Simulation summary

Compound  Symmetry  Method  Magnetic moment per atom [μB/atom]
Fe2Ir  C2/m  r2SCAN meta-GGA  2.17
NiP2TeO8  P21/m  r2SCAN+U  0.00
NbFeCoIn  F-43m  r2SCAN meta-GGA  0.00
C8H8Cl2CoN2S2  C2/c  r2SCAN+rVV10  0.13
V6PdSi  Pm-3  r2SCAN meta-GGA  0.30
ZrVCu  Amm2  r2SCAN meta-GGA  0.11
La6RhZn2  P-62m  r2SCAN meta-GGA  0.04
La6NiAg  I4/mmm  r2SCAN meta-GGA  0.00
Sc3Zr3FeSb2  P-62m  r2SCAN meta-GGA  0.34
Sr7Ru6O21  R3  r2SCAN meta-GGA  0.12
Ti3MnPd2Al3  P-62m  r2SCAN meta-GGA  0.08
Sc2Mn2C3  C2/m  r2SCAN meta-GGA  0.00
NbVNiIr  Pmmm  r2SCAN meta-GGA  0.00
Eu5Cr2O12  C2/m  r2SCAN meta-GGA  1.74
NiPdPt2O6  Cmmm  r2SCAN+U  0.00
Ag2CoF4  Pbca  r2SCAN+U  0.00